Simulation summary

GGA-PBEsol gives a substitutional C impurity at the N site (C_N) in InZr2N MAX phase (1 in every 8 substituted) an electronic density of states near the Fermi level (within about 0.4 eV) of 0.395 states/eV per atom.
GGA-PBEsol predicts that a substitutional Ta impurity at the W site (Ta_W) (next to 6 Ti and 8 W) in W5Ti2 [R-3m] (20% Ta substitution) has an electronic density of states near the Fermi level (within about 0.4 eV) of 0.983 states/eV per atom.
r²SCAN predicts that the neutral Bi vacancy (V_Bi) in Bi2Ag9Y [P-1] (36-atom host supercell) has an electronic density of states near the Fermi level (within about 0.4 eV) of 0.398 states/eV per atom.
HSE gives V substituting for In in Nb3In [Pm-3n] (25% V) an electronic density of states near the Fermi level (within about 0.4 eV) of 0.826 states/eV per atom.
DFT-LDA gives a substitutional Mn impurity at the Fe site (Mn_Fe) in IrFeV6 [Pm-3] (1 in every 4 substituted) an electronic density of states near the Fermi level (within about 0.4 eV) of 0.846 states/eV per atom.
HLE17 gives IrZrY [P31m] an electronic density of states near the Fermi level (within about 0.4 eV) of 1.001 states/eV per atom.
HSE predicts that a substitutional Zn impurity at the Mo site (Zn_Mo) in A15 IrMo3 (1 in every 24 substituted) (remark: doubtful: the cells may differ in a second way, such as a distortion that only some of them made, so their differences needn't come from the stated change) has an electronic density of states near the Fermi level (within about 0.4 eV) of 0.687 states/eV per atom.
N12 gives a neutral Hf-on-Co antisite defect (Hf_Co) in In5CoHf [P4/mmm] (28-atom host supercell) an electronic density of states near the Fermi level (within about 0.4 eV) of 0.564 states/eV per atom.
r2SCAN+SOC predicts that a neutral Y vacancy (next to 6 S) in Y3SeS2 [P-3m1] (24-atom cell) has an electronic density of states near the Fermi level (within about 0.4 eV) of 0.399 states/eV per atom.
HSEsol predicts that a substitutional Ga impurity at the Si site (Ga_Si) in Fe10ZrSi2 [C2/m] (1 in every 4 substituted) has an electronic density of states near the Fermi level (within about 0.4 eV) of 0.355 states/eV per atom, a spin polarization ratio near the Fermi energy of -22.84 %, a net spin magnetic moment per cell of 50.71 μB and a largest local spin magnetic moment μ_spin of 3.051 μB.
HISS predicts that a substitutional Hf impurity at the Ca site (Hf_Ca) in ordered Ba0.875Ca0.125 [Fm-3m] (1 in every 4 substituted) (remark: doubtful: a missing or small moment may come from starting with too little spin, or none) has an electronic density of states near the Fermi level (within about 0.4 eV) of 1.466 states/eV per atom.
HSE gives Ti2CO [P4/mmm] an electronic density of states near the Fermi level (within about 0.4 eV) of 0.335 states/eV per atom.
r2SCAN+D3(BJ) predicts that a neutral Cu vacancy in MgCu2Zn10 [P-1] (26-atom cell) has an electronic density of states near the Fermi level (within about 0.4 eV) of 0.287 states/eV per atom.
r2SCAN+rVV10 gives a neutral Ti-on-Al antisite defect (Ti_Al) in AlCoTi [Cmcm] (36-atom host supercell) an electronic density of states near the Fermi level (within about 0.4 eV) of 0.750 states/eV per atom.
GAM predicts that Ni6PtPdCo2Fe6 [Fmm2] has an electronic density of states near the Fermi level (within about 0.4 eV) of 0.838 states/eV per atom, a spin polarization ratio near the Fermi energy of -68.09 % and a largest local spin magnetic moment μ_spin of 3.106 μB.
GGA-PBEsol predicts that Cd4Pt2Sr [P42/mnm] has an electronic density of states near the Fermi level (within about 0.4 eV) of 0.364 states/eV per atom.
r²SCAN predicts that a substitutional Ge impurity at the Bi site (Ge_Bi) in Ru2BiLaO6 [R3] (1 in every 4 substituted) (remark: doubtful: the average over energy may be far from the value at the Fermi level itself, and can even change the other way) has an electronic density of states near the Fermi level (within about 0.4 eV) of 0.727 states/eV per atom.
HISS+SOC predicts that Pt2B [P63/mmc] has an electronic density of states near the Fermi level (within about 0.4 eV) of 0.379 states/eV per atom.
GFN1-xTB (tight binding) gives the neutral Ge vacancy (V_Ge) in ordered Ge0.75Si0.25 [R-3] (64-atom host supercell) an electronic density of states near the Fermi level (within about 0.4 eV) of 0.233 states/eV per atom.
r²SCAN gives the neutral Fe vacancy (V_Fe) in CoFeSi [P-62m] (27-atom host supercell) an electronic density of states near the Fermi level (within about 0.4 eV) of 0.572 states/eV per atom, a spin polarization ratio near the Fermi energy of -56.83 %, a net spin magnetic moment per cell of 25.92 μB and a largest local spin magnetic moment μ_spin of 2.837 μB.
HSE predicts that Fe substituting for Pt (next to 12 Pt) in MgPt7 [Fm-3m] (14.3% Fe) has an electronic density of states near the Fermi level (within about 0.4 eV) of 0.445 states/eV per atom, a spin polarization ratio near the Fermi energy of 18.27 %, a net spin magnetic moment per cell of 5.737 μB and a largest local spin magnetic moment μ_spin of 3.845 μB.
r2SCAN+SOC gives a neutral Ti-on-Nb antisite in HfTi4NbN6 [P4mm] (48-atom cell) an electronic density of states near the Fermi level (within about 0.4 eV) of 0.409 states/eV per atom.
HSE gives a substitutional Nb impurity at the Zr site (Nb_Zr) in BiZrSc [I4/mmm] (1 in every 10 substituted) an electronic density of states near the Fermi level (within about 0.4 eV) of 0.742 states/eV per atom.
GGA-PBEsol gives Pt5Nb2Ta2 [Immm] an electronic density of states near the Fermi level (within about 0.4 eV) of 0.900 states/eV per atom and a formation energy referenced to the I4/mmm phases of Ta4Pt5 and Nb4Pt5 of -1.814 meV per atom.